Computed values

formula  symmetry  case  method  remark  result
TiCoSb  P-62m  -  DFT (r2SCAN)  -  ΔEf -0.29 eV per atom
CsVF3  P6_3/mmc, No. 194  -  r2SCAN+U  -  modulus of rigidity (G) 8 GPa; Young's modulus 21 GPa
(001) MgMoO4 surface  P-1, No. 2  -  DFT (r2SCAN)  -  surface energy 0.50 J/m²
Cs8PbSn3Te12  P2/m, No. 10  -  HSE06+D3  -  calculated Eg 1.19 eV
Ni3Be2  I4/mmm, No. 139  -  DFT (r2SCAN)  -  modulus of rigidity (G) 114 GPa; Young's modulus 288 GPa
CaAlCrO4  P2_1/m, No. 11  -  DFT (r2SCAN)  -  theoretical density 4.01 g cm⁻³; E_compound − E_competing phases 19 meV per atom; cohesive energy Ec 5.94 eV per atom
InI  Cmcm, No. 63  interstitial H (H_i)  r2SCAN, against HSE06's band edges  relaxed again to a volume 10% larger than its try's  donor ionization energy 0.68 eV; acceptor energy level EA measured from the top of the valence band 1.04 eV; distance of the deepest charge transition level from the closer band edge 0.68 eV; formation energy of interstitial H⁺ with the Fermi level at the valence band maximum 0.80 eV
NiPd3AuHgAl3  Amm2, No. 38  -  DFT (r2SCAN)  -  theoretical density 10.65 g cm⁻³; E_compound − E_competing phases 29 meV per atom; cohesive energy Ec 4.13 eV per atom; DOS at the Fermi level 0.35 per eV per atom
Ta2N  P-3m1, No. 164  -  DFT (r2SCAN)  -  atomic volume 13.3 Å³ per atom
YZr2O5Cl  P21/c  -  DFT-PBEsol  -  atomic volume 13.4 Å³ per atom
LiCa2ZnN  P4/mmm, No. 123  -  DFT (r2SCAN)  -  atomic volume 19.6 Å³ per atom
CaMg3In2  C2/m, No. 12  -  r2SCAN+rVV10  -  ΔEf -0.26 eV per atom
needle-like SrHfSe3  Pnma, No. 62  -  hybrid DFT (HSE06)  -  calculated Eg 1.77 eV
SiSe  P21/c  -  HSE06+D3  -  calculated Eg 1.18 eV
CaIn2Pb4  P-1, No. 2  -  DFT (r2SCAN)  -  calculated Eg 0.00 eV
VFeB6  Pmmn  -  DFT (r2SCAN)  -  incompressibility 275 GPa